DFT results

ScBi2S4Br (C2/m), neutral Bi vacancy, 48-atom cell / HSE / calculated maximum gap around the Fermi energy 1.468 eV / calculated HOMO-LUMO gap 0.934 eV / net μ_spin per cell 1 Bohr magnetons
Ti2MoCu (P4/mmm), (110) surface, 6.7 Å film / r²SCAN / mean NN distance 2.610 Å / distance between the top and bottom atomic planes of the slab 4.376 Å / shortest interatomic distance 2.593 Å
Ta₃W₄Cr (P4/mmm, No. 123) / PET-OMat-S (machine-learned potential) / single-crystal elastic constant C44 71.89 GPa / Hill-averaged Poisson ratio 0.355 / longitudinal acoustic velocity (polycrystalline average) 4.576 km/s / transverse elastic wave velocity in the polycrystal 2.171 km/s / Debye temperature from elastic constants 286.7 K
TaW₄Al₆ (Amm2, No. 38) / GGA-PBEsol / cell volume per atom 15.2 Å3/atom
(100)-oriented MgPt₅Pd₂ surface (I4/mmm, No. 139), 5.8 Å slab / HSE12 / calculated VBM–CBM gap 0.00 eV
(100)-oriented Pd₄Au₄Ag surface (I4/mmm, No. 139), 16.9 Å slab / mBEEF / vacuum work function 5.11 eV
ilmenite-type MgTiO₃, substitutional Mn on the Mg site, substitution level 1/8 / GGA-PBEsol / net μ_spin per cell 5 Bohr magnetons / maximum local spin moment 4.005 Bohr magnetons
HfPtSe3Te (C2/m), sheet, 1 layer / MS-B86bl (remark: doubtful) / vacuum work function 4.60 eV